## monoclinic hafnium oxide, pair made of a H interstitial defect and an Al dopant on a Hf site, charge -1, spin 1/2, about C1 symmetry, nucleus: O with 4 Hf at 2.13 to 2.24 Å, 3.87 Å from the atom with the most spin
PBEsol on HSE06 geometries results
remark: this charge is never the stable one
isotropic ¹⁷O hyperfine coupling a: -0.44 MHz
axial ¹⁷O hyperfine coupling b (A∥ = a + 2b): -3.43 MHz
quadrupole coupling eQVzz/h of ¹⁷O: -0.80 MHz
net spin on the atom (in its Voronoi cell): 0.043 electrons

## N on O's site in amorphous In-Ga-Zn oxide (In:Ga:Zn = 5:1:3), charge +1, as N bonded to an O, with O bonded to In at 2.11 Å, In at 2.15 Å, Ga at 2.28 Å, and N bonded to Ga at 1.90 Å, In at 2.20 Å, In at 2.23 Å
DFT (r2SCAN) results
remark: a learned potential made the glass
O-N bond length: 1.539 Å
highest harmonic wavenumber of the defect's atoms, with the host held: 773 cm-1
Bader charge of that O: -0.91 e
Bader charge of that N: -0.93 e

## ruthenium monosilicide (RuSi) in Pm-3m, freestanding 1.02-nm-thick (100)-oriented thin film, 7 atomic planes thick, silicon outermost on each side
RPBE on rescaled r2SCAN geometries results
remark: functionals differ widely on its moments
largest atomic magnetic moment: 0.00 μB

## the gas-phase reaction Al(Me-amd)I2 → Al(CH3)I2 + CH3NCNCH3, Me-amd: N,N'-dimethylacetamidinate
ωB97M(2)//PBE0-D3(BJ) results
remark: not checked against measurements
reaction enthalpy at 298 K: 283.2 kJ/mol

## Si-Si bond cleavage in SiH(SiH$_3$)$_2$-SiH$_3$ (a cluster model of silicon) by NH$_3$ in aqueous solution, with 3 extra water molecules treated explicitly, 1 mol L⁻¹ etchant, direct pathway involving no adduct
B3LYP-D4/C-PCM results
remark: this method missed its lab check
Gibbs energy rise at 25 °C (between the two points that set ωB97M-V's barrier): 148.3 kJ/mol

## zinc oxide (ZnO), pair made of an O vacancy and a N dopant on an O site, lowest formation energy configuration for each q
hybrid DFT (HSE06) results
remark: not checked against measurements
lowest principal value of the elastic dipole (positive if it expands the crystal) (charge +1, Fermi level at the valence band top): 9.5 eV
middle principal value of the elastic dipole (positive if it expands the crystal) (charge +1, Fermi level at the valence band top): 12.0 eV
highest principal value of the elastic dipole (positive if it expands the crystal) (charge +1, Fermi level at the valence band top): 13.0 eV

## the reaction CCHCHCHC* → CHCHCHC* + C* on Rh(111) precovered with 4.0 N per nm², 1.01 nm² cell
RPBE//rev-vdW-DF2 results
remark: the layer rearranges into a higher form than its reference, and a lower one may exist
reverse activation barrier from the separately adsorbed products: 0.73 eV

## an isolated pair of neutral Rb and Nb atoms, lowest electronic state found, head-on collision, by centre-of-mass energy
scalar-relativistic Hartree-Fock results
remark: not checked against measurements
distance of closest approach (at 1 eV): 2.724 Å
distance of closest approach (at 3 eV): 2.229 Å
distance of closest approach (at 10 eV): 1.834 Å
distance of closest approach (at 30 eV): 1.513 Å
distance of closest approach (at 100 eV): 1.187 Å
distance of closest approach (at 300 eV): 0.911 Å

## Br-covered Si(111), reaction H(g) + Br* → HBr(g) (abstraction by a radical) at a surface Si atom, 1.15 nm² cell
rev-vdW-DF2//r2SCAN+rVV10 results
remark: r2SCAN+rVV10 missed its lab check on barriers; a structure isn't fully relaxed; its electronic state is in doubt
activation barrier (from the adsorbed state): 0.00 eV
transition-state energy (relative to the separated reactants): -0.67 eV
reverse barrier (from the adsorbed products): 0.19 eV

## Hf$_{0.5}$Zr$_{0.5}$O$_2$ in the tetragonal P42/nmc structure with Sc replacing 6.25% of the cations, charge-balanced by vacancies on 1.56% of the O sites, ε$_{xx}$ = ε$_{yy}$ = -1% referred to the polar phase's (001) plane, this phase's own lowest-energy orientation, one SQS realization, Hf$_{15}$Zr$_{15}$Sc$_2$O$_{63}$
r2SCAN+rVV10 results
effective coordination number of Sc: 6.4
mean bond length of Sc: 2.149 Å
effective coordination number of Hf: 6.6
mean bond length of Hf: 2.130 Å
effective coordination number of Zr: 6.8
mean bond length of Zr: 2.154 Å

## zinc-blende boron phosphide in F-43m, Ti dopant on a B site, chemical potentials referenced to the elemental phases
hybrid DFT (HSE06) results
remark: a hybrid suits this metal reservoir poorly; not checked against measurements
formation energy with Fermi level in mid gap: 3.76 eV
most stable charge with Fermi level in mid gap: 1 e
formation energy with Fermi level at valence band top (charge +1): 2.78 eV
formation energy with Fermi level at valence band top (charge 0): 3.96 eV

## α-cristobalite SiO$_2$(101) with a single-silanol density of 4.9 × 10^14 cm⁻², etch step (*O)3Si(OH) + HF(g) → (*O)3SiF + H2O(g) (HF replacing OH), surface unit cell of 1.63 nm²
ωB97M-V//r2SCAN+rVV10 results
remark: not checked against measurements
adsorption energy before reaction (negative if bound): -0.60 eV
reaction energy (from the separated reactants to the separated products): -0.22 eV
reaction energy (from the separated reactants to the separated products, at the best site found): -0.31 eV
reaction energy (from the separated reactants to the adsorbed products, before desorption): -0.58 eV
desorption energy of the gaseous product: 0.36 eV